Calculated properties

HSE06 ΔSCF on r²SCAN geometries gives a N atom occupying an O lattice site next to a Ta atom occupying a Zr lattice site in baddeleyite (ZrO₂) (charge 0, on the O site with 4 Zr at 2.15 to 2.27 Å, atom: N with 1 Ta at 1.98 Å, 3 Zr at 2.18 to 2.29 Å and 1 O at 2.57 Å, part of the defect) (remark: such values missed their lab check) a N 1s XPS chemical shift vs. N on the O site (q = -1) of 0.56 eV.

r²SCAN+rVV10 predicts that Ba-doped rock-salt CaO (2 Ba replacing Ca in 16 formula units) (one quasi-random cell, stress-free, space group Fmmm, pseudocubic axes a ≤ b ≤ c) (remark: this method missed its lab check) has an ω_soft (E ∥ a) of 95 1/cm, an ω_soft (E ∥ b) of 95 1/cm, a soft phonon frequency for polarization along c of 117 1/cm, a soft-mode dielectric strength normalised to the sum over all polar phonons (E ∥ a) of 0.13, a soft-mode share of the b-axis lattice permittivity of 0.13 and a ratio of the soft-mode dielectric strength to the ionic permittivity along c of 0.23.

HSE06 ΔSCF on r²SCAN+rVV10 geometries predicts that a surface O atom (bonded to 2 Ga, and to Si of the adsorbate; level with the adsorbate-free surface's top heavy atom) beside reacted SiH2I2 (split into SiH2 (on O) and 2 × I (on Ga)) on bare β-Ga2O3(010) (coverage 0.73 per nm²) (remark: its lab check passed, but had no case like this; the surface is metastable, as it has a lower form; other products may be lower) has an E_B(O 1s) (adsorbate-free surface E_vac = 0, calibrated to one experimental line) of 537.85 eV and an oxygen 1s core-electron binding energy shift (ΔCEBE) from the same level in the substrate of 1.56 eV.

DFT (PBEsol) predicts that the band of the symmetric Mo-O stretch of O bonded to Hf and Mo (one mode per cell) at the reacting site after the step O-MoO2Cl* + H2O → O-MoO2(OH)* + HCl (earlier: MoO2Cl2 binds at O-H and loses Cl as HCl) on hydroxylated monoclinic HfO2(-111), with 2.3 terminal OH and 2.3 bridging OH per nm² (1.3 nm² cell) (remark: not checked against measurements; the product may have lower forms) has an out-of-plane IR intensity per cell of 24 km/mol.